Simulation summary

An Au_{Pd} center (site 2 of 2) in D022 TaPd3 in I4/mmm (substituted fraction x = 1/27) was studied in r2SCAN+SOC, where its density of states N(E) averaged over approximately E_F ± 0.4 eV equals 0.368 states/eV per atom.
Within HISS, a Cd_{Pd} center in Be12Pd in I4/mmm (substituted fraction x = 1/4) is found to have a density of states N(E) averaged over approximately E_F ± 0.4 eV of 0.159 states/eV per atom.
Within DFT-PBEsol, a Sr_{Ba} center in Ba2Zn7In in C222 (substituted fraction x = 1/6) (remark: doubtful: it relaxed to a cell whose proportions differ from the given one's by over 8%) is found to have a density of states N(E) averaged over approximately E_F ± 0.4 eV of 0.579 states/eV per atom.
Within MS1, Pt substituting for Ni in NiP2 in Pnnm (1 in 8) is found to have a density of states N(E) averaged over approximately E_F ± 0.4 eV of 0.172 states/eV per atom.
Within DFT-HSE06, a Cu_{Ni} center in Zr2Ni2Ag in P4/mbm (substituted fraction x = 1/12) is found to have a density of states N(E) averaged over approximately E_F ± 0.4 eV of 0.575 states/eV per atom.
Within DFT-HSE06, MnAgAl2 in P4/mmm is found to have a density of states N(E) averaged over approximately E_F ± 0.4 eV of 0.255 states/eV per atom, a spin polarization near the Fermi level of -3.94 % and a max. atomic spin moment m_s of 3.744 Bohr magnetons.
Within HSE12s, Nb2W2S5Se3 in Pm is found to have a density of states N(E) averaged over approximately E_F ± 0.4 eV of 0.369 states/eV per atom.
A neutral Ge vacancy in Hf4AuGeN2 in P-6m2 (32-atom cell) was studied in DFT-PBEsol, where its density of states N(E) averaged over approximately E_F ± 0.4 eV equals 0.446 states/eV per atom.
Within HISS, a V_{Pd}× center (5-fold site) in La2Pd3AuAs4 in P-4m2 (periodic cell with 30 atoms) is found to have a density of states N(E) averaged over approximately E_F ± 0.4 eV of 0.299 states/eV per atom.
A neutral Ti vacancy in Ti2TaB6 in P-31m (54-atom cell) was studied in rMS-RPBEl, where its density of states N(E) averaged over approximately E_F ± 0.4 eV equals 0.179 states/eV per atom.
Ti3MoSi4 in Pmmm was studied in DFT-r2SCAN, where its density of states N(E) averaged over approximately E_F ± 0.4 eV equals 0.558 states/eV per atom.
Ru9Ir5 in P3m1 was studied in AM05, where its density of states N(E) averaged over approximately E_F ± 0.4 eV equals 0.884 states/eV per atom.
A Se_{Sc}× center (site 2 of 3) in Sc5AsSe4 in Immm (periodic cell with 30 atoms) was studied in BEEF-vdW, where its density of states N(E) averaged over approximately E_F ± 0.4 eV equals 0.444 states/eV per atom.
Sc2InC in R-3m was studied in DFT (LDA), where its density of states N(E) averaged over approximately E_F ± 0.4 eV equals 0.582 states/eV per atom.
A V_{Pt}× center in RhPt2 in I4/mmm (periodic cell with 27 atoms) was studied in TM, where its density of states N(E) averaged over approximately E_F ± 0.4 eV equals 1.527 states/eV per atom.
Zn substituting for Al (12-fold site) in ZrCu4Al8 in C2/m (1 in 16) was studied in r2SCAN+D3(BJ), where its density of states N(E) averaged over approximately E_F ± 0.4 eV equals 0.286 states/eV per atom.
Within DFT-HSE06, a S_{N} center in Y6In2NO in Fm-3m (25% S-doped) is found to have a density of states N(E) averaged over approximately E_F ± 0.4 eV of 0.419 states/eV per atom.
Within DFT-PBEsol, a Ti_{Nb}× center (next to 4 Nb and 10 Ti) in Ti5Nb5Mo2 in C2/m (periodic cell with 36 atoms) is found to have a density of states N(E) averaged over approximately E_F ± 0.4 eV of 1.461 states/eV per atom.
Ti9MnGe7 in P1 (mid pair) was studied in DFT-PBEsol, where its density of states N(E) averaged over approximately E_F ± 0.4 eV equals 0.709 states/eV per atom, its spin polarization near the Fermi level equals 4.29 %, its total spin magnetic moment of the cell equals 3.443 Bohr magnetons, its max. atomic spin moment m_s equals 2.230 Bohr magnetons and its pair association energy (negative favors association) equals 0.307 eV.
A neutral Sb-on-In antisite in Ni6In2SnSb in P-6m2 (30-atom cell) was studied in DFT (LDA), where its density of states N(E) averaged over approximately E_F ± 0.4 eV equals 0.613 states/eV per atom.
Within OFR2, MgYAu2 in P4/mmm is found to have a density of states N(E) averaged over approximately E_F ± 0.4 eV of 0.489 states/eV per atom.
Within DFT-PBEsol, a C_{O} center (site 1 of 3) in T′-La4Ni3O8 (substituted fraction x = 1/16) is found to have a density of states N(E) averaged over approximately E_F ± 0.4 eV of 0.360 states/eV per atom, a spin polarization near the Fermi level of -11.54 %, a total spin magnetic moment of the cell of 3.656 Bohr magnetons and a max. atomic spin moment m_s of 0.476 Bohr magnetons.
Nb4W3 in P1 was studied in BEEF-vdW, where its density of states N(E) averaged over approximately E_F ± 0.4 eV equals 0.827 states/eV per atom.
Within DFT-HSE06, a Se_{Te} center in La5Co2Te in Fmmm (substituted fraction x = 1/4) (remark: doubtful: this method may have relaxed the cell to another structure than the given one) is found to have a density of states N(E) averaged over approximately E_F ± 0.4 eV of 0.739 states/eV per atom.